Computed values

crystal  space group  functional  result
Rb2Au2TiS4  P42/mcm  r2SCAN+rVV10  Ti–S nearest-neighbor distance 2.30 Å; Au–S nearest-neighbor distance 2.51 Å; Rb–S nearest-neighbor distance 3.44 Å
Fr2PuBr6  Fm-3m  r2SCAN+rVV10  Pu–Br nearest-neighbor distance 2.75 Å; Fr–Br nearest-neighbor distance 3.90 Å
SrY4Au5  P4/mmm  r2SCAN meta-GGA  Y–Au nearest-neighbor distance 3.01 Å; Sr–Au nearest-neighbor distance 3.37 Å
KCa2PuO6  R3  r2SCAN+U  Pu–O nearest-neighbor distance 1.99 Å; Ca–O nearest-neighbor distance 2.29 Å; K–O nearest-neighbor distance 2.53 Å
Sc₄PdGaAl₂  R-3m, #166  r2SCAN meta-GGA  Sc–Al nearest-neighbor distance 2.87 Å; Sc–Pd nearest-neighbor distance 2.90 Å; Sc–Ga nearest-neighbor distance 2.91 Å
Cs2NbTe3  Cmcm  r2SCAN+rVV10  Nb–Te nearest-neighbor distance 2.62 Å; Cs–Te nearest-neighbor distance 3.78 Å
LiPu₂F₈  C2/m, #12  r2SCAN meta-GGA  Li–F nearest-neighbor distance 2.09 Å; Pu–F nearest-neighbor distance 2.32 Å
Ca₂Pd₄Ga₃Al  P-4m2, #115  r2SCAN meta-GGA  Pd–Ga nearest-neighbor distance 2.52 Å; Pd–Al nearest-neighbor distance 2.55 Å; Ca–Pd nearest-neighbor distance 3.17 Å
K₂PbSnBr₆  R3, #146  r2SCAN+rVV10  Sn–Br nearest-neighbor distance 2.93 Å; Pb–Br nearest-neighbor distance 2.99 Å; K–Br nearest-neighbor distance 3.24 Å
Hf₃FeCo₈  R3m, #160  r2SCAN meta-GGA  shortest Co–Co bond length 2.39 Å; Hf–Co nearest-neighbor distance 2.72 Å; Fe–Co nearest-neighbor distance 2.76 Å
Y₃Fe₂Ru₄  P-1, #2  r2SCAN meta-GGA  Fe–Ru nearest-neighbor distance 2.58 Å; shortest Fe–Fe bond length 2.60 Å; Y–Ru nearest-neighbor distance 3.01 Å
Rb2KLuBr6  Fm-3m  r2SCAN+rVV10  Lu–Br nearest-neighbor distance 2.71 Å; K–Br nearest-neighbor distance 3.03 Å; Rb–Br nearest-neighbor distance 4.06 Å
La₂Ag₂Si₃  Cmcm, #63  r2SCAN meta-GGA  shortest Si–Si bond length 2.37 Å; Ag–Si nearest-neighbor distance 2.61 Å; La–Ag nearest-neighbor distance 3.17 Å; La–Si nearest-neighbor distance 3.18 Å
Sc₂FeC₂  Pnma, #62  r2SCAN meta-GGA  Fe–C nearest-neighbor distance 1.83 Å; Sc–C nearest-neighbor distance 2.28 Å
Ba₅RhSb₂  Pbam, #55  r2SCAN+rVV10  Ba–Rh nearest-neighbor distance 2.95 Å; Ba–Sb nearest-neighbor distance 3.50 Å
BiTi₄S₈  F-43m, #216  r2SCAN meta-GGA  Ti–S nearest-neighbor distance 2.40 Å; Bi–S nearest-neighbor distance 2.61 Å